DFT results

Compound & Space group & Case & Functional & Distance from the Mo atom to its nearest neighbour, Se (charge +5) [Å] & Distance from the Mo atom to its nearest neighbour, Se (charge +3) [Å] & Distance from the Mo atom to its nearest neighbour, Se (charge -2) [Å] & Distance from the Mo atom to its nearest neighbour, Se (charge -3) [Å] & Distance from the Mo atom to its nearest neighbour, Se (charge -4) [Å] \\
\hline
orthorhombic antimony selenide & #62 & Moᵢ & DD-RSH-CAM & 2.28 & 2.56 & 2.55 & 2.57 & 2.59 \\